{"formula": "Zn3SnPN5", "sg": "P21", "xc": "r2SCAN+rVV10", "bulk modulus B_0 [GPa]": 177}
{"formula": "ScTi₂Ni₄Pd₅", "sg": "P4/mmm", "xc": "r2SCAN", "bulk modulus B_0 [GPa]": 186}
{"formula": "Ni₃Sn₄", "sg": "C2/m", "xc": "r2SCAN", "bulk modulus B_0 [GPa]": 113}
{"formula": "MoSn₃", "sg": "P4₂/mnm", "xc": "PBEsol", "bulk modulus B_0 [GPa]": 95}
{"formula": "Bi₃Sb₂Br₂F₁₃", "sg": "Cc", "xc": "r2SCAN+rVV10", "bulk modulus B_0 [GPa]": 30}
{"formula": "Ag₃Mg₇Al₂Te₁₂", "sg": "I4̄2m", "xc": "r2SCAN", "bulk modulus B_0 [GPa]": 40}
{"formula": "Li₃Au₂₈Zn₁₈In₇", "sg": "R3", "xc": "r2SCAN", "bulk modulus B_0 [GPa]": 108}
{"formula": "GaIr₂O₆", "sg": "P321", "xc": "r2SCAN", "bulk modulus B_0 [GPa]": 255}
{"formula": "Ba5Ta8Te9", "sg": "Cmmm", "xc": "r2SCAN", "bulk modulus B_0 [GPa]": 40}
{"formula": "NiSe", "sg": "Cmcm", "xc": "r2SCAN", "bulk modulus B_0 [GPa]": 89}
{"formula": "MgAgSb", "sg": "F4̄3m", "xc": "r2SCAN+rVV10", "bulk modulus B_0 [GPa]": 69}
{"formula": "InGa₂S₄", "sg": "P1", "xc": "r2SCAN+rVV10", "bulk modulus B_0 [GPa]": 31}
{"formula": "Li₄Ca₄Si₂S₅", "sg": "R3̄m", "xc": "r2SCAN", "bulk modulus B_0 [GPa]": 56}
{"formula": "Mn₃WN₄", "sg": "Pmn2₁", "xc": "r2SCAN", "bulk modulus B_0 [GPa]": 130}
{"formula": "Sn(OH)F₃", "sg": "P2₁/m", "xc": "r2SCAN+rVV10", "bulk modulus B_0 [GPa]": 44}
{"formula": "VSbO5", "sg": "P21", "xc": "r2SCAN+U+rVV10", "bulk modulus B_0 [GPa]": 38}
{"formula": "Zn₄HfS₆", "sg": "P2/m", "xc": "r2SCAN+rVV10", "bulk modulus B_0 [GPa]": 36}
{"formula": "Sn₂Te₃", "sg": "R3̄m", "xc": "PBEsol", "bulk modulus B_0 [GPa]": 46}
{"formula": "Cu₂SnSeS₂", "sg": "Cmc2₁", "xc": "r2SCAN", "bulk modulus B_0 [GPa]": 69}
{"formula": "NdYB₂N₄", "sg": "C2", "xc": "r2SCAN", "bulk modulus B_0 [GPa]": 162}
{"formula": "Mg₂VS₃", "sg": "P3̄m1", "xc": "r2SCAN+rVV10", "bulk modulus B_0 [GPa]": 88}
{"formula": "Pt3GaGe5", "sg": "Imm2", "xc": "r2SCAN", "bulk modulus B_0 [GPa]": 130}
{"formula": "Na₂Ni₃O₇", "sg": "P1̄", "xc": "r2SCAN+U", "bulk modulus B_0 [GPa]": 93}
{"formula": "CaZr35", "sg": "P-6m2", "xc": "r2SCAN", "bulk modulus B_0 [GPa]": 91}